First-principles data

crystal & space group & case & method & remark & formation energy [eV] \\
\hline
Ca3Ni2Zn2Sb4 & P-3m1 & neutral Sb vacancy (4-fold site), 33-atom cell, from the pure elements & DFT-HSE06 & doubtful: it includes the strain energy of another functional's geometry & 1.44 \\
intermetallic Ba2MgGa4Al3 & P-4m2, tetragonal & neutral vacancy on the Ba sublattice, 30-atom cell, chemical potentials of the pure elements & PET-MAD-S 1.6 (machine-learned potential) & - & 3.42 \\